Calculated properties

compound  space group  method  ΔH_f [eV per atom]
CaLaRh2  P4/mmm, #123  OFR2  -0.45